Computed values

[DFT (r2SCAN)] Ti2Co (space group I4/mcm): crystallographic density D_x = 5.816 g/cm3, average distance from each atom to its closest neighbor = 2.515 Å, lattice parameter along the a axis = 5.841 Å, lattice constant c = 5.177 Å, average Ti-site bond length (15 nearest neighbors) = 2.939 Å
[DFT (r2SCAN)] ordered Hg0.8Zn0.2S0.4Se0.6 (space group Imm2): crystallographic density D_x = 7.310 g/cm3, average distance from each atom to its closest neighbor = 2.506 Å, lattice parameter along the a axis = 4.209 Å, cell length b = 21.12 Å, lattice constant c = 5.974 Å, average Hg-site bond length (4 nearest neighbors) = 2.633 Å